DFT results

At the r2SCAN level, CdIn2GeAs4 (I-42m, #121) shows a density ρ of 5.520 g/cm^3, a mean NN distance of 2.522 Å, a unit-cell edge length a of 6.047 Å, a c-axis lattice parameter of 11.76 Å and an average nearest-neighbor distance at the 4-coordinate Ge site of 2.446 Å.
According to PBEsol, Sr2LaNi (P4mm, #99) has a ΔE_f of 0.0 eV per atom.
At the r2SCAN+rVV10 level, Zn3MoO6 (R-3) shows a ΔE_f of -1.8 eV per atom.
At the optB86b-vdW level, Ti2PtAu (P4/mmm, #123) shows a volume per atom of 16 Å3/atom.
At the PBEsol+D3(BJ) level, BaIn2Te4 (P4/nbm, #125) (remark: doubtful: it includes the strain energy of another functional's geometry) shows a ΔE_f of -0.7 eV per atom.
According to LDA+U, SrAu2O2 (I41/amd) (remark: doubtful) has a mean high-frequency relative permittivity of 7.585 and a direction-averaged n(0) of 2.754.
At the WC level, RuRh4Al5 (P4/m, #83) shows a N(E) within ~0.2 eV of E_F of 0.160 states/eV per atom.
According to r2SCAN, InGa4Al2Sb7 (R3m, #160) has a min. optical phonon freq. at Γ (imag. as negative) of 26.20 cm-1, an average lattice thermal conductivity at 300 K of 18.00 W/(m K) and a Tr(κ_L)/3 at 300 K with zero isotopic mass variance of 18.27 W/(m K).